HSE06 hybrid DFT predicts that a thallium dopant on a gallium site (Tl(Ga)) in ZrAuGaSn in Pmmm, No. 47 (1 in 8) has an average DOS within approximately ±0.4 eV of the Fermi level of 0.357 states/eV per atom.
HSE06 hybrid DFT predicts that the (110) face of Mg4Sc5Rh in P4/mmm, No. 123 (9.2 Å film) has an electron work function of 3.44 eV.
BEEF-vdW predicts that a molybdenum dopant on a titanium site (Mo(Ti)) (5-fold site) in Ti4N3 in Cmmm, No. 65 (1 in 16) has an average DOS within approximately ±0.4 eV of the Fermi level of 0.514 states/eV per atom.
r2SCAN meta-GGA gives the (010) surface of Co3PdNi6 in P21/m (7.0 Å film) an electron work function of 4.69 eV.